Simulation summary

Formula	Space group	Functional	Remark	E_form [eV per atom]	observed
ordered AlP0.4As0.6	No. 5	r²SCAN+D4	-	-0.66	-
ordered Mo0.25W0.75O2F2	No. 44	r²SCAN+rVV10	-	-2.58	-
Ba4Sr2Ca3	No. 12	vdW-DF2	doubtful: it includes the strain energy of another functional's geometry	0.02	-
Tm2Ni2Al	No. 71	GGA-PBEsol	-	-0.47	-
SrTeO4	No. 13	TPSS	doubtful: it includes the strain energy of another functional's geometry	-1.77	-
MnPd10	No. 12	r²SCAN	-	-0.16	-
Ag2ZnCl4	No. 82	PET-OMat-S (machine-learned potential)	-	-0.92	-
Cs2ZnSnTe4	I-42m	r²SCAN	-	-0.80	-
Mg2PtPd	No. 65	r²SCAN	-	-0.83	-
BaNi3P2	No. 12	SevenNet-0 (machine-learned potential)	-	-0.71	-
ordered Hf1.25Zr0.75N	No. 8	GGA-PBEsol	-	-1.33	-
In2Ga2Al3N7	No. 160	r²SCAN	-	-0.81	-
Ga2GeTe	No. 122	HSE	-	-0.25	-
ZnHg3V4O14	C2	GGA-PBEsol	-	-1.76	-
Ir7NiSn4	No. 12	r²SCAN	-	-0.01	-
TiTeSe4O12	No. 2	mBEEF	doubtful: it includes the strain energy of another functional's geometry	-1.33	-
ordered Sn0.75Si0.25Se2	No. 21	SCAN+rVV10	doubtful: it includes the strain energy of another functional's geometry	-0.10	-
Ca2Ti2S3O3	Fmm2	GGA-PBEsol	-	-2.38	-
RuCo4Al5	No. 123	PET-OMat-S (machine-learned potential)	-	-0.61	-
CuAsSe2	No. 33	r²SCAN+D3(BJ)	-	-0.07	CuAsSe2 (phase not stated): formation enthalpy = -73.8 kJ/mol (298 K, EMF)
Ti2NbIn	No. 123	MACE-MPA-0 (machine-learned potential)	-	-0.17	-
Cs3RbPt2Bi4	Amm2	SCAN+rVV10	doubtful: it includes the strain energy of another functional's geometry	-0.44	-
Ti2IrO5	No. 12	HSE	doubtful: it includes the strain energy of another functional's geometry	-2.25	-
FeRu2Sn3	No. 74	HSE	doubtful: it includes the strain energy of another functional's geometry	-0.24	-